PBEsol ΔSCF on r²SCAN+rVV10 geometries gives a C atom (bonded to 2 H and 2 F) of intact adsorbed CH2F2 on amorphous HfO2 with 6.7 OH per nm² (coverage 0.84 per nm²) (remark: its lab check passed, but had no case like this; one small patch, and a learned potential made the glass; less sure, as electrons probably drifted into a level that the hole pulls down) a C 1s BE (vs. E_vac of the adsorbate-free surface, one-point calibration to experiment) of 294.63 eV.
HSE06 ΔSCF on r²SCAN+rVV10 geometries predicts that a C atom (in C12H21O2Ti; bonded to 3 H and C; one of 5 alike) of the adsorbed product of the step O-H* + Ti(C5Me5)(OMe)3 → O-Ti(C5Me5)(OMe)2* + MeOH on surface-hydroxylated anatase TiO2(001) (4.7 OH_t/nm²) (adsorbed at an areal density of 0.78/nm²) (remark: its lab check passed, but had no case like this; the real surface's full reconstruction is left out; the product may have lower forms) has a C 1s BE (vs. E_vac of the adsorbate-free surface, one-point calibration to experiment) of 290.57 eV.
HSE06 ΔSCF on r²SCAN+rVV10 geometries gives a C atom (in a molecule with no bond to the surface; bonded to 3 H and C) of intact adsorbed Si(nPr)(OMe)3 on α-cristobalite SiO2(101) surface with 2.4 OSi(CH3)3 and 2.4 OH groups per nm² (adsorbed at an areal density of 0.61/nm²) (remark: its lab check passed, but had no case like this; one of several forms of this termination) a C 1s BE (vs. E_vac of the adsorbate-free surface, one-point calibration to experiment) of 290.12 eV.